AlF3 + SiH2Cl2 → AlClF2 + SiH2ClF (gas-phase ligand exchange) was studied in ωB97X-D3(BJ), where its Al–F interatomic distance for the bond that reacts in the first reactant equals 1.64 Å, its first-reactant Mayer bond order for the Al–F bond that undergoes reaction equals 1.15, its Hirshfeld partial charge on the Al atom of the first reactant equals 0.86 e, its bond distance d(Si–Cl) (reactant 2, reacting bond) equals 2.04 Å, its MBO of the reacting Si–Cl bond in reactant 2 equals 1.18 and its Hirshfeld atomic charge q(Si) in the second reactant equals 0.35 e.
Within ωB97X-D3(BJ), the prereaction complex for the ligand exchange AlF3(g) + Al(CH3)2Cl(g) → AlClF2(g) + Al(CH3)2F(g) (multiplicity = 1) is found to have an aluminum–fluorine distance for the bond that the reaction forms of 1.82 Å and a bond order (Mayer) of the Al–F bond formed on going from reactants to products of 0.57.
an intermediate in the gas-phase ligand-exchange reaction SiF4 + Al(CH3)2Cl → SiClF3 + Al(CH3)2F (singlet, with both the reactant and the product bonds) was studied in ωB97X-D3(BJ), where its aluminum–fluorine distance for the bond that the reaction forms equals 1.79 Å and its bond order (Mayer) of the Al–F bond formed on going from reactants to products equals 0.63.
Within ωB97X-D3(BJ), the prereaction complex for the ligand exchange IrF6(g) + Al(CH3)3(g) → Ir(CH3)F5(g) + Al(CH3)2F(g) (spin-3/2 state) is found to have an aluminum–fluorine distance for the bond that the reaction forms of 1.78 Å and a bond order (Mayer) of the Al–F bond formed on going from reactants to products of 0.64.
gaseous [AlFCl2]2 was studied in PBE0-D3(BJ), where its coordination bond length Al-F, central atom to ligand equals 1.808 Å, its coordination bond length Al-Cl, central atom to ligand equals 2.065 Å, its intrinsic atomic orbital charge on the central Al equals 1.23 e, its atoms-in-molecules (AIM) charge of the central Al atom equals 2.50 e and its d(M···M), M = central atom equals 2.763 Å.
an intermediate in the gas-phase ligand-exchange reaction HfF4 + AlH3 → HfHF3 + AlH2F (singlet, with both the reactant and the product bonds) was studied in ωB97X-D3(BJ), where its aluminum–fluorine distance for the bond that the reaction forms equals 1.84 Å and its bond order (Mayer) of the Al–F bond formed on going from reactants to products equals 0.54.
Within ωB97X-D3(BJ), the product complex of the gas-phase ligand exchange TiF4 + AlI3 → TiF3I + AlFI2 (singlet) is found to have an aluminum–fluorine distance for the bond that the reaction forms of 1.78 Å and a bond order (Mayer) of the Al–F bond formed on going from reactants to products of 0.66.
the product complex of the gas-phase ligand exchange IrF6 + Al(CH3)3 → Ir(CH3)F5 + Al(CH3)2F (quartet) was studied in ωB97X-D3(BJ), where its aluminum–fluorine distance for the bond that the reaction forms equals 1.66 Å and its bond order (Mayer) of the Al–F bond formed on going from reactants to products equals 1.09.
AlF3 + TiCl4 → AlClF2 + TiCl3F (gas-phase ligand exchange) was studied in ωB97X-D3(BJ), where its Al–F interatomic distance for the bond that reacts in the first reactant equals 1.64 Å, its first-reactant Mayer bond order for the Al–F bond that undergoes reaction equals 1.15, its Hirshfeld partial charge on the Al atom of the first reactant equals 0.86 e, its bond distance d(Ti–Cl) (reactant 2, reacting bond) equals 2.16 Å, its MBO of the reacting Ti–Cl bond in reactant 2 equals 1.20 and its Hirshfeld atomic charge q(Ti) in the second reactant equals 0.42 e.
the exit-channel complex of the gas-phase RuF5 + AlCl3 → RuClF4 + AlCl2F ligand exchange (spin-3/2 state) was studied in ωB97X-D3(BJ) (remark: spin-contaminated), where its aluminum–fluorine distance for the bond that the reaction forms equals 1.64 Å and its bond order (Mayer) of the Al–F bond formed on going from reactants to products equals 1.16.
the protolytic elimination of HF from AlF3 + CH3OH to form Al(CH3O)F2 in the gas phase was studied in ωB97X-D3(BJ), where its Al–F interatomic distance for the bond that reacts in the first reactant equals 1.64 Å, its first-reactant Mayer bond order for the Al–F bond that undergoes reaction equals 1.15, its Hirshfeld partial charge on the Al atom of the first reactant equals 0.86 e, its bond distance d(H–O) (reactant 2, reacting bond) equals 0.96 Å and its MBO of the reacting H–O bond in reactant 2 equals 0.98.
the exit-channel complex of the gas-phase AlF3 + Al(C2H5)3 → Al(C2H5)F2 + Al(C2H5)2F ligand exchange (multiplicity = 1) was studied in ωB97X-D3(BJ), where its aluminum–fluorine distance for the bond that the reaction cleaves equals 1.81 Å, its Mayer bond order (MBO) of the Al–F bond cleaved during the reaction equals 0.61, its aluminum–carbon distance for the bond that the reaction cleaves equals 4.18 Å, its Mayer bond order (MBO) of the Al–C bond cleaved during the reaction equals 0.00, its aluminum–carbon distance for the bond that the reaction forms equals 1.93 Å and its bond order (Mayer) of the Al–C bond formed on going from reactants to products equals 1.11.